Simulation summary

- α-cristobalite SiO2(101) surface with 4.9 single silanol groups/nm², reaction O-H* + SiH3(NEt2) → O-SiH3* + HNEt2 (first ligand exchange), 1.63 nm² cell: r²SCAN+rVV10 zero-point correction to the activation barrier (from the adsorbed state) 0.07 eV, zero-point correction to the transition-state energy (relative to the separated reactants) 0.07 eV, zero-point correction to the adsorption energy before reaction 0.00 eV, zero-point correction to the reaction energy (from the separated reactants to the separated products) 0.03 eV
- Si(100)-2×1 with the dangling bond of every dimer atom saturated by one Br, etch step (*Si)2(*SiBr)SiBr + NH3(g) → (*Si)2(*SiBr)Si(NH2) + HBr(g) (NH3 replacing Br), 1.18 nm² cell: r²SCAN+rVV10 zero-point correction to the activation barrier (from the adsorbed state) -0.09 eV, zero-point correction to the transition-state energy (relative to the separated reactants) -0.06 eV, zero-point correction to the adsorption energy before reaction 0.03 eV, zero-point correction to the reaction energy (from the separated reactants to the separated products) -0.10 eV